Computed values

rev-vdW-DF2 gives AlF₂I_ads → AlF₂_ads + I_ads on aluminum-terminated NiAl(100) a stretched Al-I bond length in the TS geometry (bond breaking) of 3.41 angstrom, an imaginary frequency of the transition state (magnitude, rigid slab) of 75 1/cm, a q_Bader(ads) at the TS of -1.49 e and a zero-point vibrational energy correction to the forward reaction barrier of -0.01 eV.

rev-vdW-DF2 gives AlCl₃I(ads) → AlCl₃(ads) + I(ads) on Al/Cu-terminated θ-CuAl₂(101) a stretched Al-I bond length in the TS geometry (bond breaking) of 3.09 angstrom, an imaginary frequency of the transition state (magnitude, rigid slab) of 29 1/cm, a q_Bader(ads) at the TS of -1.13 e and a zero-point vibrational energy correction to the forward reaction barrier of 0.00 eV.

rev-vdW-DF2 predicts that the reaction AlClI₃* → AlClI₂* + I* on Al-terminated D023-ZrAl₃(110) (remark: an earlier saddle may be higher) has a stretched Al-I bond length in the TS geometry (bond breaking) of 3.88 angstrom, an imaginary frequency of the transition state (magnitude, rigid slab) of 21 1/cm, a q_Bader(ads) at the TS of -1.79 e and a zero-point vibrational energy correction to the forward reaction barrier of -0.02 eV.